Computed values

Formula  Symmetry  Method  Mean atomic volume [Å³ per atom]
ScB<sub>3</sub>N<sub>4</sub>  #215  DFT-r2SCAN  8